Calculated properties

Cd₃Hg₃S₃Se₂Te (Cm) / DFT (PBEsol) / speed of sound (shear waves, polycrystal) 1.495 km s⁻¹ / Debye temperature Θ_D from the average sound velocity 166.1 K
CuGaTeS (Cc) / DFT-LDA / electron effective mass 0.08 m_0
NNbO₂Sr (I4cm), ε = +1% along [110], all other strain components zero / r2SCAN meta-GGA / E_strain 1.192 meV/atom / tension-positive uniaxial stress 2.832 GPa
CaCs₂F₆Mg (Fm3̄m) / DFT-LDA / volume 15.5 Å^3/atom
NiRu₂W (P4/mmm) / HSE06 hybrid DFT / density of states within about 0.2 eV of the Fermi energy 0.336 states/eV per atom / average v_F 7.152 10⁵ m/s / Voigt–Reuss–Hill shear modulus 175.7 GPa / Young's modulus (Voigt–Reuss–Hill average) 446.9 GPa / elastic constant C11 516.8 GPa / elastic constant C12 179.1 GPa
Au₂SrZr (P4/mmm) / PET-OMat-S (machine-learned potential) / volume 23.9 Å^3/atom
AsCuFSr (P4/nmm) / HSE06 hybrid DFT / heat of formation -1.84 eV per atom
BiO₃Sb (Pna2₁) / r2SCAN meta-GGA / a 5.542 angstrom / b lattice parameter 12.66 angstrom / lattice parameter c 5.056 angstrom / density 7.093 g/cm³ / mean nearest-neighbor separation 2.017 angstrom / mean separation ⟨d⟩ between bismuth and its 5 closest neighbors 2.294 angstrom